{"compound": "2H-stacked WS2 (P63/mmc) in which selenium substitutes for 1% of the sulfur atoms (impurity density 3.7×10²⁰ cm⁻³)", "system": "bulk layered material, ordered neutral dopants, lattice constants fixed at pristine r2SCAN+rVV10 values, SOC neglected", "method": "r2SCAN on r2SCAN+rVV10 geometries", "remark": "not checked against measurements", "energy of the conduction valley at 0.25 of the way from K to H relative to the band edge in the undoped host [eV]": 0.169, "Δ(E_valley − E_CBM) on doping for the conduction valley at fraction 0.25 from K toward H [eV]": 0.009}
{"compound": "4H-silicon carbide", "system": "Mg atom occupying a Si lattice site paired with a Mg atom occupying a Si lattice site (MgSi–MgSi), 4H polytype, charge -1, spin 3/2, on the hexagonal site of Si and the quasi-cubic site of Si, about C1 symmetry, nucleus: C with 3 Si at 1.82 to 1.84 Å and 1 Mg at 2.10 Å, 3.21 Å from the atom with the most spin", "method": "PBEsol on HSE06 geometries", "carbon-13 contact hyperfine coupling [MHz]": 6.51, "¹³C anisotropic hyperfine parameter b (A∥ = a + 2b) [MHz]": 5.27, "spin density integrated over the atom's Voronoi cell [electrons]": 0.185}
{"compound": "clean surface of InGaZnO4 in the amorphous phase", "system": "C atom (in a molecule with no bond to the surface; bonded to 3 H and Si; C-Si 1.90 Å) of intact adsorbed SiMe4, 0.86 nm⁻² coverage", "method": "r2SCAN+rVV10", "remark": "one small patch, and a learned potential made the glass", "smallest bond length d(C–H) [angstrom]": 1.09, "d_max(C–H) [angstrom]": 1.10, "height relative to the topmost heavy atom of the surface before adsorption [angstrom]": 0.5}
{"compound": "monoclinic HfO2", "space_group": "P21/c", "system": "Si on Hf's site next to Zr on Hf's site, charge +1, spin 1/2, about C1 symmetry, nucleus: Hf with 7 O at 2.05 to 2.23 Å, 2.18 Å from the atom with the most spin", "method": "r2SCAN on HSE06 geometries", "spin density integrated over the atom's Voronoi cell [electrons]": -0.005}
{"compound": "CoCp(CO)2 adsorbed on a free monolayer of WS2", "system": "coverage 0.72 per nm², intact", "method": "r2SCAN+rVV10", "d_min(Co_ads···S_surf), nonbonded [angstrom]": 3.90}
{"compound": "gas-phase dissociative electron attachment e⁻ + MoCl5(OSiMe3) → MoCl4(OSiMe3)⁻ + Cl", "method": "B2GP-PLYP-D3(BJ)//ωB97X-D3(BJ)", "remark": "not checked against measurements", "thermodynamic energy threshold E_thr at 0 K [eV]": -1.69}
{"compound": "a-InGaO (In:Ga = 3:1)", "system": "Ga atom (neighbours O at 1.80, 1.84, 1.84 and 1.94 Å; nearest metal Ga at 3.29 Å; 2.43 Å from the defect) at interstitial H (charge +1; as a hydroxyl; nearest metals Ga at 2.4 Å, In at 2.6 Å, In at 2.7 Å, In at 3.4 Å and In at 3.6 Å)", "method": "r²SCAN", "remark": "not checked against measurements; a learned potential made the glass; without the cell's charged background, about 0.2 eV higher per unit of positive charge; with the core hole its sign may differ", "Ga 1s binding energy shift in the initial-state approximation, relative to the Ga mean in the pristine film [eV]": 0.65, "Ga 1s binding energy shift without final-state effects, relative to the same atom in the absence of the defect [eV]": 0.68}
{"compound": "MgZnO2, Pmc2₁ phase, with 12.5% of Mg replaced by Ge (2.6 × 10^21 cm^-3)", "system": "atomically ordered alloy, neutral dopants on a regular lattice, r2SCAN cell of the dopant-free crystal, SOC off", "method": "HSE06 on r2SCAN geometries", "remark": "not checked against measurements; the host is distorted throughout the cell; the conduction band edge is ill-defined", "dopant-induced shift of the lowest CBM sublevel [eV]": -2.457, "spectral weight of the lowest CBM-derived level [%]": 30, "ΔE of the second-lowest split CBM level (doped minus undoped) [eV]": 0.810, "spectral weight of the second-lowest level of the split conduction band edge [%]": 63}